compound, space group, theory, remark, result
Mg2Zn2Se3Te, "C2, #5", r2SCAN meta-GGA, -, hole effective mass (harmonic mean over directions) 0.403 m_e; G_H 21.19 GPa; modulus of elasticity (Hill average) 56.05 GPa; Poisson's ratio (Voigt–Reuss–Hill average) 0.323; v_L (polycrystal) 4.320 km s⁻¹
Y2Tl2SSe3, P3m1, DFT-LDA, -, hole effective mass (harmonic mean over directions) 0.285 m_e
Sr3Sc2O5Te, "P4/mmm, #123", DFT-LDA, doubtful, hole effective mass (harmonic mean over directions) 0.637 m_e
Ca3PbF8, "Pm-3m, #221", optPBE-vdW, -, hole effective mass (harmonic mean over directions) 2.326 m_e; G_H 32.77 GPa; modulus of elasticity (Hill average) 86.12 GPa; frequency of the highest optical mode at Γ in the computed cell 383.4 cm-1; mixing energy relative to CaF2 and PbF2 in the Fm-3m structure 18.75 meV atom⁻¹; Poisson's ratio (Voigt–Reuss–Hill average) 0.314
AlInNb2O8, P2, r2SCAN meta-GGA, -, hole effective mass (harmonic mean over directions) 1.821 m_e; frequency of the highest optical mode at Γ in the computed cell 822.4 cm-1; mixing energy relative to InNbO4 and AlNbO4 in the P2/c structure 30.63 meV atom⁻¹
SnHfO3, "R3m, #160", WC, -, hole effective mass (harmonic mean over directions) 0.885 m_e
CdHgZnTe3, "P3m1, #156", r2SCAN meta-GGA, -, hole effective mass (harmonic mean over directions) 0.123 m_e
Be2CdZn2S5, "R3m, #160", r²SCAN+SOC, -, hole effective mass (harmonic mean over directions) 0.768 m_e
BeZnSi2P4, "I-4, #82", TASK, -, hole effective mass (harmonic mean over directions) 0.312 m_e
Cd5HgS4Te2, "P1, #1", r2SCAN meta-GGA, doubtful, hole effective mass (harmonic mean over directions) 0.238 m_e
In5ScN6, P31m, r2SCAN meta-GGA, -, hole effective mass (harmonic mean over directions) 0.424 m_e
MgHgZn2Te4, "P3m1, #156", DFT-LDA, -, hole effective mass (harmonic mean over directions) 0.161 m_e
Sr2HgMoO6, I4/m, DFT (PBEsol), doubtful, hole effective mass (harmonic mean over directions) 2.231 m_e
Li2SiTe3, Cc, DFT-LDA, -, hole effective mass (harmonic mean over directions) 0.448 m_e
CsRbSn2O3, "R-3m, #166", r²SCAN+rVV10, -, hole effective mass (harmonic mean over directions) 0.239 m_e
SrTlO6I, P312, r²SCAN+D3(BJ)-ATM, doubtful, hole effective mass (harmonic mean over directions) 5.643 m_e
Li2LaAlO4, "I-42m, #121", DFT (PBEsol), -, hole effective mass (harmonic mean over directions) 2.627 m_e; G_H 54.95 GPa; modulus of elasticity (Hill average) 143.4 GPa; c11 247.2 GPa; c12 80.19 GPa
ZrAgGa, "F-43m, #216", r2SCAN meta-GGA, doubtful: the gap is so narrow that the bands may be inverted, hole effective mass (harmonic mean over directions) 0.857 m_e
Al4TiSnO10, Amm2, r2SCAN meta-GGA, doubtful, hole effective mass (harmonic mean over directions) 1.405 m_e
CdIn2SiO6, "R-3, #148", SCAN, -, hole effective mass (harmonic mean over directions) 1.598 m_e
NaInGeO4, "I-4, #82", r2SCAN meta-GGA, doubtful, hole effective mass (harmonic mean over directions) 5.476 m_e
NaSrTeI, "R3m, #160", DFT (PBEsol), -, hole effective mass (harmonic mean over directions) 0.788 m_e; G_H 9.77 GPa; modulus of elasticity (Hill average) 25.06 GPa; c11 37.77 GPa; c12 13.55 GPa
InGaAlAs3, "C222_1, #20", DFT (PBEsol), -, hole effective mass (harmonic mean over directions) 0.104 m_e
LuH2Cl, "R-3m, #166", DFT-LDA, -, hole effective mass (harmonic mean over directions) 0.164 m_e
LaMnSbO6, "P312, #149", optB86b-vdW+U, doubtful, hole effective mass (harmonic mean over directions) 3.381 m_e
Ge5SSe3Te, R3m, DFT (PBEsol), doubtful: it relaxed to a cell whose proportions differ from the given one's by over 8%, hole effective mass (harmonic mean over directions) 0.257 m_e; G_H 31.55 GPa; modulus of elasticity (Hill average) 77.76 GPa; c11 116.1 GPa; c12 26.03 GPa
Ag2AlBS4, I-4, r2SCAN meta-GGA, -, hole effective mass (harmonic mean over directions) 0.914 m_e
Mg4Te7O, R3, DFT (PBEsol), -, hole effective mass (harmonic mean over directions) 0.387 m_e; frequency of the highest optical mode at Γ in the computed cell 399.2 cm-1
Ba2SrPbTe2S2, "P2/m, #10", v2-sregTM, doubtful, hole effective mass (harmonic mean over directions) 0.609 m_e
Ba2AuP, Fm-3m, SCAN, -, hole effective mass (harmonic mean over directions) 0.262 m_e
Na2PH, "I4mm, #107", r2SCAN meta-GGA, -, hole effective mass (harmonic mean over directions) 0.612 m_e
Cs2Ag2ZnHgSe4, "C222, #21", r2SCAN meta-GGA, -, hole effective mass (harmonic mean over directions) 0.541 m_e; frequency of the highest optical mode at Γ in the computed cell 167.8 cm-1